compound & symmetry & theory & remark & result \\
\hline
LiCo$_{2}$GaO$_{4}$ & #121 & r²SCAN & not the ground state & hole mass (harmonic mean over directions) 2.157 m_e; largest spin moment on one atom 2.516 μB \\
TiZrHfS6 & Cm, monoclinic & mBEEF & - & hole mass (harmonic mean over directions) 0.781 m_e \\
ZnCN$_{2}$ (zinc carbodiimide) & #119 & PBEsol & - & hole mass (harmonic mean over directions) 0.828 m_e; shear modulus (Hill average) 19.50 GPa; Young's modulus (Hill average) 54.52 GPa; elastic constant C11 125.7 GPa; elastic constant C12 21.04 GPa \\
LiZrPtGa & #216 & PBEsol & - & hole mass (harmonic mean over directions) 0.686 m_e; shear modulus (Hill average) 69.89 GPa; Young's modulus (Hill average) 180.2 GPa; elastic constant C11 194.7 GPa; elastic constant C12 116.8 GPa \\
Y$_{3}$Si$_{2}$N$_{3}$O$_{4}$ & #119 & r2SCAN+D3(BJ)-ATM & - & hole mass (harmonic mean over directions) 1.000 m_e \\
Ba2YAgO4 & P4/mmm & PBEsol & - & hole mass (harmonic mean over directions) 0.811 m_e \\
KGaH2 & Cmcm & r²SCAN & doubtful & hole mass (harmonic mean over directions) 0.299 m_e \\
Sc$_{5}$YN$_{6}$ & #10 & r²SCAN & - & hole mass (harmonic mean over directions) 0.352 m_e \\
BeCd3SeTe3 & Amm2 & r²SCAN & - & hole mass (harmonic mean over directions) 0.259 m_e; highest zone-centre vibration of the computed cell 428.9 cm⁻¹ \\
Ca$_{3}$PbS$_{4}$ & #123 & PBEsol & - & hole mass (harmonic mean over directions) 0.163 m_e; shear modulus (Hill average) 37.39 GPa; Young's modulus (Hill average) 93.16 GPa; Poisson's ratio (Hill average) 0.246; longitudinal speed of sound in a polycrystal 5.233 km/s \\
BaCa2PBi & P4mm & HSE06 & doubtful & hole mass (harmonic mean over directions) 0.807 m_e \\
MgCdZnTeSe2 & C2 & HSE06 & - & hole mass (harmonic mean over directions) 0.376 m_e; shear modulus (Hill average) 18.53 GPa; Young's modulus (Hill average) 49.33 GPa; highest zone-centre vibration of the computed cell 297.5 cm⁻¹; energy of mixing from MgCdZnSe3 and MgCdZnTe3 in the Imm2 structure 8.033 meV/atom; Poisson's ratio (Hill average) 0.331 \\
HfTi$_{2}$Pt$_{4}$Bi$_{4}$ & #121 & BEEF-vdW & - & hole mass (harmonic mean over directions) 0.688 m_e \\
Ag2HgSiTe4 & I-42m & HSE12 & - & hole mass (harmonic mean over directions) 0.209 m_e \\
LuInNb$_{2}$O$_{8}$ & #8 & TASK & - & hole mass (harmonic mean over directions) 3.166 m_e \\
AgLa2C3O9F & P-6m2 & r2SCAN+D3(BJ) & doubtful & hole mass (harmonic mean over directions) 1.991 m_e \\
CsAuTe$_{2}$Se & #15 & PBEsol & - & hole mass (harmonic mean over directions) 0.384 m_e; shear modulus (Hill average) 6.38 GPa; Young's modulus (Hill average) 16.90 GPa; highest zone-centre vibration of the computed cell 189.9 cm⁻¹; energy of mixing from CsAuSe3 and CsAuTe3 in the C2/c structure 7.827 meV/atom; Poisson's ratio (Hill average) 0.325 \\
Mg$_{3}$CdZn$_{2}$O$_{6}$ & #156 & WC & - & hole mass (harmonic mean over directions) 0.822 m_e \\
Al$_{3}$NP$_{2}$ & #115 & PBEsol & doubtful & hole mass (harmonic mean over directions) 0.347 m_e \\
Cs2Mg2Au2SeS3 & Cm & PBEsol & doubtful & hole mass (harmonic mean over directions) 0.449 m_e \\
CaRhO$_{6}$I & #149 & r²SCAN & doubtful & hole mass (harmonic mean over directions) 2.906 m_e \\
PtNi$_{3}$O$_{6}$ & #146 & MVS & doubtful & hole mass (harmonic mean over directions) 2.045 m_e \\
AlSiSe & R-3m & rev-vdW-DF2 & - & hole mass (harmonic mean over directions) 0.335 m_e; shear modulus (Hill average) 21.97 GPa; Young's modulus (Hill average) 54.86 GPa; elastic constant C11 110.5 GPa; elastic constant C12 30.41 GPa \\
ordered LuBr$_{0.5}$Cl$_{0.5}$I$_{2}$ & #6 & r2SCAN+rVV10 & doubtful & hole mass (harmonic mean over directions) 0.603 m_e \\
LiSbTe$_{2}$ & #166 & HLE17 & - & hole mass (harmonic mean over directions) 0.635 m_e \\
BeCdSSe & #26 & r²SCAN & - & hole mass (harmonic mean over directions) 0.480 m_e \\
Mg$_{2}$Cd$_{3}$HgSe$_{6}$ & #156 & mBEEF & - & hole mass (harmonic mean over directions) 0.307 m_e \\
Mg3Zn3SnO8 & C2/m & HSE06 & doubtful & hole mass (harmonic mean over directions) 0.833 m_e \\
CdSiPSb & #24 & r²SCAN & - & hole mass (harmonic mean over directions) 0.218 m_e \\
LuYO$_{4}$ & #8 & BLYP & - & hole mass (harmonic mean over directions) 2.345 m_e \\
MgZnSi2As4 & Pc & PBEsol+U & - & hole mass (harmonic mean over directions) 0.236 m_e \\
ordered BaZn$_{0.75}$Hg$_{0.25}$As & #1 & PBEsol & - & hole mass (harmonic mean over directions) 0.645 m_e; shear modulus (Hill average) 18.96 GPa; Young's modulus (Hill average) 49.60 GPa; Poisson's ratio (Hill average) 0.308; longitudinal speed of sound in a polycrystal 3.335 km/s \\